Computed values

We ran r²SCAN on BiO2 (space group F-43m, no. 216) and found that its calculated band gap is 0.00 eV. Experimentally, BiO2 (monoclinic, C2/c) has an optical gap of 2.0 eV (powder, UV-Vis diffuse reflectance). We ran G0W0 with spin-orbit coupling on Sn2Cd3TeI4Br4 (space group P-3m1, no. 164) and found that its calculated band gap is 1.28 eV. When Cs5Nb12O32 (space group P2/m) is calculated with r²SCAN, the calculated band gap is 0.00 eV. When Sn2Ba3Te6 (space group R-3c, no. 167) is calculated with HSE06, the calculated band gap is 1.43 eV. When TaZnMgLaO6 (space group P4_2/n, no. 86) is calculated with HSE06, the calculated band gap is 5.17 eV. When ordered Mg0.75Zn0.25Se (space group Pmn2_1, no. 31) is calculated with HSE06, the calculated band gap is 3.39 eV. We ran HSE06 on K16Sr2Mg9NF35 (space group Imm2) and found that its calculated band gap is 3.17 eV. When PbTiP2O8 (space group C2/c, no. 15) is calculated with HSE06, the calculated band gap is 4.24 eV. When Zr2CsAs2N (space group I4/mmm, no. 139) is calculated with HSE06, the calculated band gap is 0.31 eV. We ran r²SCAN on Gd2Mo3O12 (space group Pba2) and found that its calculated band gap is 4.03 eV. We ran r²SCAN on YIrC4N4 (space group I4/m, no. 87) and found that its calculated band gap is 2.29 eV. When MoTaRbSeS3 (space group Pmm2, no. 25) is calculated with HSE06, the calculated band gap is 1.21 eV. We ran r²SCAN on CrAu4Al (space group Pmmm) and found that its calculated band gap is 0.00 eV. When GaTlSe2 (space group I4/mcm, no. 140) is calculated with r²SCAN, the calculated band gap is 0.85 eV. In experiments on GaTlSe2 (C2/c), the band gap is 1.93 eV (indirect). When W4O11 (space group P2/c, no. 13) is calculated with HSE06, the calculated band gap is 0.65 eV. When CsSeS3 (space group C2, no. 5) is calculated with r2SCAN+rVV10, the calculated band gap is 1.23 eV.